First-principles data

PBE gives P2TaOsO8 in I-4 a density of 7.627 g/cc, an average nearest-neighbor distance of 1.690 Å, a unit cell dimension a of 4.789 Å, a lattice parameter c of 10.65 Å and a mean bond length between the P site and its 8 nearest neighbours of 2.200 Å.